DFT results

HgGa2S2Se2 (space group P1), neutral point defect V_Hg, 35-atom supercell, referenced to the pure elements | SOGGA (remark: doubtful: it includes the strain energy of another functional's geometry) | formation energy E_f: 2.29 eV